Calculations on the removal of one surface atom as SiF(g) on F-exchanged Si(111):Cl (one Cl per top Si atom) with 0.9 Cl per nm² converted to F (1.15 nm² surface cell) with HSE06//r2SCAN+rVV10 (remark: not checked against measurements; an upper bound) yield a ΔE_removal at the most favorable site found, with any ligands drawn from the surface of 6.11 eV.
Calculations on a substitutional Cd impurity at the La site in hexagonal lanthanum(III) oxide with r2SCAN (remark: this charge state isn't settled) yield a net atomic charge of Cd from Bader analysis, defect charge state +2 of 1.26 e.
Calculations on an isolated pair of neutral Ti and Tl atoms (lowest electronic state found) with scalar-relativistic r2SCAN yield an energy spacing of the two most stable electronic configurations identified at an interatomic distance of 0.3 Å of 0.62 eV, an energy spacing of the two most stable electronic configurations identified at an interatomic distance of 0.35 Å of 0.85 eV, an energy spacing of the two most stable electronic configurations identified at an interatomic distance of 0.4 Å of 0.11 eV, an energy spacing of the two most stable electronic configurations identified at an interatomic distance of 0.45 Å of 0.27 eV, an energy spacing of the two most stable electronic configurations identified at an interatomic distance of 0.5 Å of 0.16 eV and an energy spacing of the two most stable electronic configurations identified at an interatomic distance of 0.6 Å of 0.56 eV.
In the lab, GaN (P63mc) shows a defect level above the valence band of 0.75 eV (for Li, acceptor) and a defect level above the valence band of 0.75 eV (for Li, acceptor, approximate, from broad PL band assuming conduction band to acceptor recombination, photoluminescence). With r2SCAN, we obtain for a substitutional Li impurity at the Ga site in GaN (gallium(III) nitride) (overall spin moment 2 μB when the defect charge is 0, 1 μB when it is -1) (remark: this method missed its lab check) a (−1/0) defect level above the top of the valence band of 0.27 eV and a (−1/0) defect level below the bottom of the conduction band of 2.10 eV.